Relaxed structures from a DFT study of Ti on Hf's site in a stack of monoclinic HfO2(001) between Ti3AlC(001) electrodes

They can include metastable forms and reference structures, such as a clean host or a free molecule. Learned potentials proposed many of the starting structures, and made any amorphous part.

A periodic cell (Al24C16Hf59O120Ti57, net moment 2.2 μB), relaxed in HSE06:
276
Lattice="11.465 0 0 0.1213 11.555 0 -0.1703 -0.0264 27.0617" pbc="T T T"
Al 5.25 0.059 0.023
Ti 5.608 3.121 0.007
Al 8.386 8.833 0.029
Al 10.985 0.028 0.058
Ti 2.581 6.075 0.051
Al 8.269 3.117 0.23
Al 5.412 5.797 0.23
Al 2.521 8.812 0.186
Ti 1.059 1.587 1.835
Ti 6.856 10.228 1.816
Ti 3.889 1.581 1.856
Ti 1.094 4.426 1.876
Ti 9.708 7.317 1.938
C 2.443 0.129 1.989
C 8.191 0.114 2.034
Ti 6.737 1.529 2.003
Ti 9.652 1.549 2.043
Ti 3.904 4.41 2.036
Ti 1.051 7.282 2.047
Ti 6.884 7.376 1.998
C 5.412 8.774 2.012
C 11.149 8.778 2.043
Ti 9.701 10.206 1.988
Ti 4.029 10.258 2.01
C 5.359 3.006 2.089
C 11.092 3 2.052
Ti 9.723 4.488 2.112
C 2.52 5.886 2.101
C 8.263 5.893 2.092
Ti 3.981 7.315 2.135
Ti 1.117 10.242 2.074
Ti 6.807 4.463 2.231
Ti 8.096 0.033 4.097
Al 5.321 0.116 4.113
Al 11.057 0.136 4.09
Ti 2.522 0.226 4.076
Al 2.488 2.997 4.129
Ti 11.21 3.058 4.139
Ti 11.064 8.692 4.125
Al 2.558 8.77 4.111
Al 8.278 8.773 4.127
Ti 5.516 8.873 4.105
Ti 5.254 2.912 4.163
Al 8.242 2.985 4.151
Ti 2.427 5.773 4.167
Al 5.386 5.9 4.174
Al 11.121 5.881 4.171
Ti 8.34 5.976 4.211
Ti 1.127 10.221 6.039
Ti 9.652 1.537 6.137
C 2.458 0.116 6.164
C 8.194 0.105 6.176
C 5.377 2.985 6.239
C 11.082 3 6.228
Ti 6.827 4.43 6.182
Ti 3.97 7.34 6.153
C 5.42 8.78 6.179
C 11.141 8.773 6.223
Ti 9.696 10.185 6.16
Ti 4.049 10.276 6.195
Ti 6.716 1.482 6.27
Ti 1.082 1.601 6.262
Ti 3.91 4.406 6.288
Ti 9.715 4.486 6.296
C 2.525 5.891 6.265
Ti 1.054 7.289 6.275
Ti 6.881 7.369 6.294
Ti 6.862 10.219 6.35
Ti 3.905 1.556 6.39
Ti 1.079 4.436 6.449
C 8.249 5.898 6.358
Ti 9.696 7.338 6.434
Al 11.035 0.032 8.044
Al 8.241 2.904 8.043
Al 2.549 8.886 8.009
Al 5.391 5.87 8.109
Ti 5.357 8.611 8.248
Ti 2.257 -0.003 8.262
Al 5.299 0.075 8.343
Ti 8.289 0.155 8.271
Al 2.548 3.049 8.275
Ti 5.259 3.169 8.339
Al 11.097 5.877 8.261
Ti 11.312 8.963 8.338
Ti 11.086 2.755 8.359
Ti 2.65 6.139 8.413
Al 8.379 8.95 8.371
Ti 8.28 5.523 8.535
O 3.562 3.225 9.902
O 2.444 0.729 9.999
O 10.348 5.83 9.969
O 8.055 0.971 10.12
O 5.764 8.292 10.103
O 0.211 2.353 10.305
O 11.275 8.564 10.251
O 5.267 11.451 10.296
O 2.56 6.717 10.426
O 7.57 4.831 10.518
Hf 6.414 6.447 10.881
Hf 1.81 8.523 10.881
Hf 4.058 1.556 10.983
Hf 10.956 4.105 10.964
Hf 7.743 2.861 11.114
Hf 8.81 10.981 11.102
Hf 3.208 4.944 11.218
Hf 0.846 0.63 11.25
Hf 10.156 7.337 11.374
Hf 5.435 9.76 11.394
O 5.819 2.48 11.543
O 8.137 7.27 11.611
O 10.395 0.098 11.733
O 1.236 4.672 11.702
O 3.491 9.382 11.675
O 9.607 3.1 12.143
O 5.099 5.377 12.077
O 7.359 10.049 12.239
O 2.746 0.761 12.419
O 0.576 7.602 12.406
O 3.543 3.171 12.538
O 1.249 10.168 12.463
O 8.112 0.904 12.645
O 10.422 5.571 12.585
O 5.857 7.843 12.629
O 9.725 8.728 12.914
O 0.484 1.666 13.026
O 7.387 3.844 13.055
O 2.881 6.052 13.113
O 5.107 10.824 13.169
Hf 9.967 1.236 13.53
Hf 5.415 3.53 13.455
Hf 7.732 8.19 13.496
Hf 3.085 10.459 13.529
Hf 0.886 5.822 13.56
Hf 9.084 4.544 13.899
Hf 4.545 6.842 13.929
Hf 0.017 9.176 13.911
Hf 2.247 2.221 13.978
Hf 6.899 11.508 13.959
O 5.82 1.728 14.27
O 1.302 4 14.331
O 8.236 6.389 14.268
O 3.585 8.618 14.287
O 10.588 11.006 14.336
O 10.003 2.878 14.843
O 5.466 5.151 14.827
O 0.915 7.463 14.94
O 7.801 9.798 14.871
O 3.101 0.507 14.966
O 8.486 0.797 15.195
O 3.909 3.101 15.161
O 10.834 5.415 15.178
O 6.276 7.732 15.191
O 1.672 10.023 15.161
O 8.076 4.262 15.71
O 10.369 8.823 15.674
O 1.148 1.897 15.761
O 3.572 6.556 15.797
O 5.919 11.205 15.806
Hf 0.238 3.726 16.139
Hf 7.148 6.052 16.14
Hf 2.593 8.324 16.15
Hf 9.493 10.665 16.132
Hf 4.805 1.43 16.164
Hf 1.652 0.1 16.594
Hf 8.509 2.45 16.566
Hf 4 4.701 16.581
Hf 10.887 7.045 16.559
Hf 6.325 9.357 16.567
O 6.534 2.15 16.909
O 1.971 4.46 16.911
O 4.317 9.098 16.908
O 8.884 6.715 16.967
O 11.232 11.311 16.956
O 10.417 2.709 17.484
O 5.878 5.055 17.503
O 1.314 7.32 17.539
O 8.222 9.65 17.518
O 3.552 0.385 17.556
O 8.845 0.557 17.778
O 4.27 2.849 17.761
O 11.176 5.177 17.802
O 6.631 7.49 17.807
O 2.067 9.773 17.83
O 1.285 1.114 18.399
O 8.15 3.529 18.352
O 3.616 5.696 18.43
O 10.521 8.12 18.357
O 5.957 10.328 18.42
Hf 10.738 0.835 18.74
Ti 6.205 3.13 18.696
Hf 1.613 5.444 18.761
Hf 8.512 7.791 18.781
Hf 3.964 10.059 18.788
Hf 3.06 1.835 19.178
Hf 9.865 4.182 19.159
Hf 5.374 6.416 19.186
Hf 0.783 8.754 19.202
Hf 7.679 11.12 19.174
O 6.611 1.344 19.526
O 2.009 3.58 19.506
O 4.366 8.215 19.543
O 11.371 10.585 19.62
O 9.072 6.043 19.692
O 10.768 2.497 20.053
O 1.671 7.08 20.143
O 3.892 0.126 20.159
O 6.307 4.784 20.2
O 8.587 9.418 20.161
O 9.269 0.407 20.366
O 4.673 2.726 20.361
O 7.034 7.361 20.41
O 0.155 5.028 20.451
O 2.478 9.628 20.538
O 8.821 3.858 20.968
O 4.356 6.152 21.044
O 11.148 8.408 21.011
O 6.651 10.807 21.005
O 1.96 1.479 21.073
Hf 5.551 1.032 21.308
Hf 1.021 3.301 21.325
Hf 7.91 5.645 21.426
Hf 3.419 7.922 21.41
Hf 10.295 10.278 21.384
Hf 9.241 2.045 21.712
Hf 4.88 4.302 21.768
Hf 0.227 6.632 21.822
Hf 7.112 9 21.813
Hf 2.489 11.233 21.898
O 2.819 3.939 22.117
O 7.293 1.643 22.239
O 5.094 8.738 22.214
O 0.524 10.901 22.364
O 9.737 5.962 22.543
O 11.122 2.326 22.55
O 2.103 6.868 22.681
O 4.246 0.038 22.784
O 9.065 9.226 22.772
O 9.573 0.22 22.933
O 5.051 2.455 22.909
O 6.692 4.636 22.871
O 7.427 7.193 22.957
O 0.577 4.729 23.115
O 2.851 9.336 23.313
O 8.869 3.128 23.592
O 4.44 5.341 23.647
O 11.324 7.765 23.625
O 6.79 10.084 23.668
O 1.951 0.715 23.852
Hf -0.054 0.81 23.936
Hf 2.516 4.884 23.909
Hf 6.973 2.554 24.083
Hf 9.299 7.384 24.055
Hf 4.812 9.804 24.084
Hf 10.396 4.183 24.25
Hf 3.778 1.583 24.328
Hf 6.122 6.217 24.422
Hf 8.657 10.679 24.375
Hf 1.618 8.126 24.476
O 5.316 8.017 24.902
O 7.632 0.813 24.983
O 2.669 3.221 25.023
O 11.174 2.529 25.093
O 8.085 6.129 25.107
O 2.233 6.383 25.198
O 5.36 2.367 25.324
O 10.599 11.22 25.302
O 9.026 8.88 25.416
O 4.31 11.444 25.409
Al 10.852 5.799 26.927
Ti 5.169 8.509 26.936
Ti 2.509 11.465 26.948
Ti 7.89 0.383 27.001
Al 2.398 3.033 26.953
Ti 10.871 3.006 26.973
Ti 7.935 5.713 27.017
Ti 11.043 8.724 27.023

A periodic cell (Al24C16Hf59O120Ti57, net moment 0.9 μB), relaxed in HSE06:
276
Lattice="11.465 0 0 0.1213 11.555 0 -0.1703 -0.0264 27.0617" pbc="T T T"
Al 5.257 0.064 0.027
Ti 5.603 3.13 0.003
Ti 2.575 6.083 0.043
Al 8.357 8.829 0.03
Al 10.991 0.056 0.07
Al 8.263 3.119 0.223
Al 5.393 5.806 0.233
Al 2.499 8.828 0.184
Ti 1.064 1.6 1.841
Ti 6.847 10.231 1.827
Ti 3.885 1.578 1.856
Ti 1.079 4.442 1.866
Ti 9.695 7.321 1.931
C 2.435 0.127 2.001
C 8.183 0.118 2.036
Ti 6.73 1.534 2.002
Ti 9.65 1.552 2.044
Ti 3.891 4.415 2.037
Ti 1.038 7.29 2.029
Ti 6.871 7.377 2.009
C 5.405 8.779 2.013
C 11.136 8.777 2.016
Ti 9.696 10.21 1.983
Ti 4.019 10.261 2.004
C 5.348 3.01 2.082
C 11.086 3.008 2.05
Ti 9.716 4.497 2.103
C 2.51 5.894 2.096
C 8.25 5.898 2.102
Ti 3.969 7.323 2.134
Ti 1.093 10.254 2.075
Ti 6.795 4.467 2.23
Ti 8.087 0.04 4.099
Al 5.311 0.119 4.111
Al 11.048 0.142 4.089
Ti 2.517 0.23 4.081
Al 2.478 3.003 4.126
Al 8.235 2.989 4.147
Ti 11.199 3.07 4.137
Ti 11.058 8.7 4.11
Al 2.546 8.773 4.106
Al 8.271 8.775 4.125
Ti 5.505 8.878 4.105
Ti 5.248 2.916 4.154
Ti 2.417 5.782 4.162
Al 5.376 5.906 4.172
Al 11.113 5.891 4.162
Ti 8.332 5.978 4.215
Ti 1.118 10.226 6.036
Ti 9.647 1.541 6.133
Ti 3.964 7.344 6.147
C 2.45 0.12 6.164
C 8.186 0.109 6.175
C 5.368 2.99 6.228
C 11.075 3.006 6.225
Ti 6.819 4.437 6.173
C 5.411 8.784 6.179
C 11.134 8.777 6.213
Ti 9.686 10.187 6.156
Ti 4.041 10.278 6.195
Ti 6.71 1.488 6.265
Ti 1.077 1.608 6.261
Ti 3.897 4.409 6.274
Ti 9.709 4.492 6.293
C 2.517 5.895 6.261
Ti 1.047 7.295 6.275
Ti 6.876 7.375 6.292
Ti 6.853 10.224 6.349
Ti 3.899 1.557 6.386
Ti 1.069 4.444 6.446
C 8.241 5.902 6.357
Ti 9.693 7.341 6.43
Al 11.028 0.035 8.04
Al 8.234 2.908 8.037
Al 2.542 8.891 8.008
Al 5.379 5.864 8.108
Ti 5.35 8.609 8.247
Ti 2.251 0.005 8.26
Al 5.293 0.082 8.345
Ti 8.282 0.162 8.27
Al 2.551 3.059 8.274
Ti 5.275 3.146 8.327
Al 11.088 5.883 8.259
Ti 11.302 8.965 8.335
Ti 11.08 2.76 8.355
Ti 2.636 6.146 8.409
Al 8.371 8.952 8.366
Ti 8.263 5.526 8.529
O 3.548 3.231 9.906
O 2.444 0.726 10
O 10.37 5.832 9.976
O 8.058 0.976 10.123
O 5.769 8.296 10.102
O 0.209 2.352 10.302
O 11.273 8.571 10.252
O 5.267 11.448 10.295
O 2.552 6.715 10.424
O 7.572 4.836 10.511
Hf 6.414 6.452 10.882
Hf 1.809 8.524 10.879
Hf 4.062 1.564 10.974
Hf 10.962 4.104 10.967
Hf 7.741 2.865 11.11
Hf 8.812 10.984 11.101
Hf 3.21 4.947 11.219
Hf 0.849 0.632 11.253
Hf 10.161 7.338 11.375
Hf 5.438 9.762 11.396
O 5.821 2.479 11.549
O 8.142 7.27 11.61
O 10.398 0.096 11.733
O 1.241 4.668 11.707
O 3.493 9.38 11.674
O 9.607 3.1 12.14
O 5.102 5.378 12.074
O 7.363 10.047 12.239
O 2.751 0.762 12.418
O 0.581 7.602 12.405
O 3.547 3.174 12.538
O 1.251 10.169 12.462
O 8.116 0.9 12.648
O 10.426 5.57 12.588
O 5.861 7.841 12.628
O 9.73 8.724 12.92
O 0.486 1.668 13.025
O 7.389 3.848 13.051
O 2.885 6.052 13.113
O 5.111 10.82 13.172
Hf 9.97 1.234 13.531
Hf 5.418 3.528 13.456
Hf 7.737 8.188 13.496
Hf 3.089 10.458 13.527
Hf 0.889 5.821 13.561
Hf 9.086 4.543 13.898
Hf 4.549 6.842 13.93
Hf 0.022 9.175 13.912
Hf 2.253 2.221 13.977
Hf 6.903 11.505 13.96
O 5.827 1.726 14.272
O 1.307 3.999 14.332
O 8.239 6.387 14.268
O 3.589 8.618 14.287
O 10.593 11.005 14.338
O 10.007 2.877 14.842
O 5.469 5.15 14.827
O 0.919 7.462 14.941
O 7.807 9.796 14.872
O 3.106 0.506 14.965
O 8.491 0.795 15.197
O 3.914 3.099 15.161
O 10.839 5.413 15.178
O 6.28 7.73 15.191
O 1.676 10.022 15.16
O 8.079 4.259 15.709
O 10.376 8.822 15.677
O 1.152 1.894 15.76
O 3.577 6.554 15.798
O 5.924 11.202 15.808
Hf 0.243 3.723 16.138
Hf 7.152 6.05 16.139
Hf 2.598 8.323 16.15
Hf 9.497 10.663 16.134
Hf 4.81 1.427 16.164
Hf 1.656 0.098 16.593
Hf 8.514 2.448 16.566
Hf 4.004 4.698 16.58
Hf 10.892 7.042 16.56
Hf 6.331 9.354 16.569
O 6.539 2.146 16.91
O 1.976 4.458 16.91
O 4.322 9.096 16.907
O 8.888 6.713 16.966
O 11.237 11.308 16.957
O 10.422 2.705 17.483
O 5.883 5.051 17.502
O 1.319 7.317 17.54
O 8.228 9.646 17.521
O 3.557 0.381 17.556
O 8.851 0.553 17.782
O 4.274 2.845 17.76
O 11.18 5.174 17.801
O 6.636 7.486 17.806
O 2.072 9.769 17.829
O 1.29 1.11 18.398
O 8.154 3.525 18.351
O 3.621 5.691 18.431
O 10.527 8.113 18.362
O 5.963 10.324 18.423
Hf 10.744 0.829 18.742
Ti 6.21 3.124 18.696
Hf 1.618 5.441 18.76
Hf 8.517 7.786 18.781
Hf 3.969 10.056 18.787
Hf 3.065 1.83 19.176
Hf 9.87 4.178 19.158
Hf 5.38 6.411 19.184
Hf 0.79 8.75 19.204
Hf 7.685 11.115 19.178
O 6.619 1.339 19.529
O 2.012 3.575 19.501
O 4.372 8.211 19.539
O 11.376 10.579 19.622
O 9.075 6.037 19.69
O 10.774 2.492 20.053
O 1.677 7.075 20.145
O 3.899 0.121 20.16
O 6.313 4.778 20.198
O 8.596 9.411 20.166
O 9.276 0.401 20.37
O 4.68 2.719 20.358
O 0.159 5.026 20.448
O 7.04 7.356 20.407
O 2.485 9.624 20.536
O 8.826 3.851 20.967
O 4.364 6.148 21.043
O 11.158 8.404 21.02
O 6.662 10.802 21.011
O 1.962 1.473 21.067
Hf 5.557 1.027 21.309
Hf 1.025 3.295 21.317
Hf 7.914 5.639 21.424
Hf 3.43 7.919 21.406
Hf 10.301 10.271 21.389
Hf 9.244 2.04 21.712
Hf 4.885 4.294 21.765
Hf 0.232 6.627 21.826
Hf 7.126 8.991 21.815
Hf 2.496 11.23 21.897
O 2.824 3.932 22.106
O 7.299 1.637 22.242
O 5.107 8.735 22.21
O 0.53 10.894 22.365
O 9.742 5.954 22.539
O 11.125 2.324 22.552
O 2.112 6.869 22.682
O 4.254 0.033 22.784
O 9.079 9.215 22.781
O 9.58 0.213 22.942
O 5.056 2.45 22.909
O 6.694 4.633 22.872
O 7.435 7.181 22.951
O 0.584 4.723 23.098
O 2.861 9.336 23.309
O 8.873 3.129 23.587
O 4.438 5.333 23.639
O 11.336 7.744 23.65
O 6.809 10.065 23.678
O 1.957 0.713 23.84
Hf -0.047 0.805 23.936
Hf 2.519 4.876 23.899
Hf 6.979 2.547 24.084
Hf 9.303 7.356 24.071
Hf 4.826 9.806 24.081
Hf 10.41 4.173 24.233
Hf 3.778 1.58 24.334
Hf 6.107 6.223 24.416
Hf 8.674 10.663 24.384
Hf 1.642 8.118 24.471
O 5.291 8.007 24.892
O 7.645 0.803 24.982
O 2.666 3.223 25.016
O 11.176 2.521 25.097
O 8.039 6.187 25.143
O 2.211 6.363 25.194
O 5.365 2.372 25.322
O 10.623 11.212 25.313
O 9.095 8.87 25.444
O 4.325 11.442 25.409
Al 2.394 3.03 26.946
Al 10.832 5.807 26.918
Ti 5.123 8.529 26.934
Ti 2.527 11.523 26.946
Ti 7.896 0.374 26.999
Ti 10.867 2.994 26.977
Ti 7.907 5.719 27.031
Ti 10.98 8.774 26.997
